| Crystal | Symmetry | Theory | Result |
|---|---|---|---|
| Sn₂ZnLa | P4/nmm, #129 | DFT (r2SCAN) | wavelength at the reflectance minimum 450 nm; reflectance at the dip minimum 50 % |
| Sn₂Al₃RuSc₃ | P6̄2m, #189 | DFT (r2SCAN) | bulk modulus B0 90 GPa |